formula  space group  case  theory  remark  surface energy γ [J m-2]
Pd7Al  Fm-3m  (100) surface  DFT-r2SCAN  -  1.73
SrCoGe2  Cmcm  (110) surface  DFT-r2SCAN  -  0.88
cubic Cu₃Ga₅Sb₂S₆  I4̄3m  (211) slab  DFT-r2SCAN  may be polar  0.61
hexagonal Ca₆RhCu₃Zn₂As₆  P6̄2m  (112̄2) slab  DFT-r2SCAN  -  0.89
tetragonal CdNi₂O₄  I4₁/amd  (103) slab  DFT-r2SCAN  -  0.95
rhombohedral CaGeO₃  R3̄  (112̄3) slab  DFT-r2SCAN  -  0.85
rhombohedral Lu₁₅In₄TiN₂₀  R3m  (011̄5) slab  DFT-r2SCAN  -  1.21
trigonal Li₄Ca₄Si₂S₅  P3̄m1  (011̄4) slab  DFT-r2SCAN  -  0.55
orthorhombic SbSeBr  Pnma  (103) slab  r2SCAN+D4  -  0.23
rhombohedral TiW₄C₅  R3̄m  (101̄1) slab  DFT-r2SCAN  -  3.57
Mg5InAl9Te20  I-4  (121) surface  r2SCAN+rVV10  -  0.52
Pm2Zr2O7  Fd-3m  (331) surface  DFT-r2SCAN  -  1.29
Mg3Co  P63cm  (0001) surface  DFT-r2SCAN  -  0.94
orthorhombic TiPd₅Au₄  Cmmm  (010) slab  DFT-r2SCAN  -  0.91
cubic Rh₂ZnTe  Fm3̄m  (110) slab  r2SCAN+rVV10  -  0.72
cubic MoFeSi  F4̄3m  (111) slab, ISPIN = 1  DFT-r2SCAN  -  2.73